Computed values

| Crystal | Symmetry | System | Method | Remark | Result |
|---|---|---|---|---|---|
| Os | P6_3/mmc | isolated 1.78 nm thick (11-20) slab, 13 atomic layers, 300 K, current along [1-100] | PBEsol + non-self-consistent spin-orbit coupling on rescaled r2SCAN geometries | not checked against measurements; the relaxation wasn't fully converged; functionals differ widely on its moments | ballistic conductance per unit width at E − EF = -0.2 eV 11.4 G₀/nm; ballistic conductance per unit width at E − EF = -0.1 eV 11.7 G₀/nm; ballistic conductance per unit width at E − EF = +0.1 eV 11.2 G₀/nm; ballistic conductance per unit width at E − EF = +0.2 eV 11.4 G₀/nm |
| In(NMe2)3 adsorbed on hydroxylated wurtzite ZnO(0001), with 5.6 bridging OH per nm² | - | coverage 0.92 per nm², intact | RPBE-D3//r2SCAN+rVV10 | not checked against measurements; the slab has an unscreened polarization field; counts from the monomer, though the vapour can be largely dimers; a bond of the surface opens | binding energy to the surface (negative if bound) -3.61 eV |
| free pair of neutral sodium and lead atoms | - | lowest electronic state found, head-on collision, by centre-of-mass energy | scalar-relativistic MP2 | not checked against measurements; lacks spin-orbit coupling, which matters here | closest-approach distance at 1 eV 2.088 Å; closest-approach distance at 3 eV 1.903 Å; closest-approach distance at 10 eV 1.612 Å; closest-approach distance at 30 eV 1.328 Å; closest-approach distance at 100 eV 1.043 Å |
| a-In–Ga–Zn–O with cation ratio In:Ga:Zn = 3:1:2 | - | Zn atom (neighbours O at 1.96, 1.98, 2.02, 2.07 and 2.45 Å; nearest metal Ga at 2.93 Å; 2.88 Å from the defect) at interstitial H (charge 0; as H on metal; nearest metals Zn at 1.7 Å, In at 1.9 Å, In at 2.8 Å, Zn at 2.9 Å and Zn at 3.0 Å) | DFT (r2SCAN) | a learned potential made the glass; the structure isn't a minimum in HSE06; this form is never the stable one in HSE06 | s contribution to the local spin moment in the PAW sphere -0.003 electrons; p-electron spin moment of the atom within its PAW sphere -0.001 electrons; spin-up minus spin-down d occupation in the atom's PAW sphere 0.005 electrons |
| Si(100)-(2×1):H with one H on each dimer atom | - | etch step (*O)(*Si)(*SiH)SiF + HF(g) → (*O)(*Si)SiF2 + *SiH2 (HF breaking the Si-Si dimer bond; O inserted in one of its back bonds), 1.18 nm² cell | transition-state theory on ωB97M-V//r2SCAN+rVV10 with a CCSD(T) cluster correction | r2SCAN+rVV10 missed its lab check on barriers | log10 of the pseudo-first-order rate constant in s⁻¹ per free site, from the gas at 1 Torr and 25 °C -20.8; log10 of the pseudo-first-order rate constant in s⁻¹ per free site, from the gas at 1 Torr and 250 °C -10.5; log10 of the pseudo-first-order rate constant in s⁻¹ per free site, from the gas at 1 Torr and 600 °C -4.9; log10(k/s⁻¹) from the adsorbed state at 25 °C -16.5; log10(k/s⁻¹) from the adsorbed state at 250 °C -4.2; log10(k/s⁻¹) from the adsorbed state at 600 °C 2.4 |
| cubic In2O3 | - | Ca_In defect, charge 0, spin 1/2, on the In site with 6 O at a mean 2.18 Å, about C1 symmetry, nucleus: In with 5 O at 2.08 to 2.21 Å, 2.53 Å from the atom with the most spin | hybrid DFT (HSE06) | a lower, rearranged state exists | indium-115 quadrupole coupling constant eQV_zz/h 114 MHz; EFG asymmetry parameter η 0.36; Voronoi spin population of the atom -0.007 electrons; atomic s spin population ρs (PAW sphere) -0.009 electrons; atomic p spin population ρp (PAW sphere) -0.009 electrons; atomic d spin population ρd (PAW sphere) 0.007 electrons |
| gaseous Pd(CO) | - | name: carbonylpalladium | ωB97M-V//ωB97X-D3(BJ) | not checked against measurements | vertical ionisation energy (VIE) 8.49 eV; adiabatic ionization potential 8.34 eV; electron affinity (vertical) 0.24 eV; adiabatic electron affinity (EA_a) 0.26 eV; VDE of the anion 0.27 eV |
| a-In–Ga–Zn–O with cation ratio In:Ga:Zn = 1:3:6 | - | O atom (bonded to 1 Ga and 2 Zn; 2.73 Å from the defect) at an O vacancy (charge 0; the missing O was bonded to 2 Ga and 1 Zn; nearest metals Ga at 1.3 Å, Ga at 1.7 Å, Zn at 2.3 Å, Ga at 3.1 Å and Zn at 3.1 Å) | HSE06 on r2SCAN geometries | such values missed their lab check; a learned potential made the glass | ¹⁷O NMR quadrupolar coupling parameter C_Q 5.82 MHz |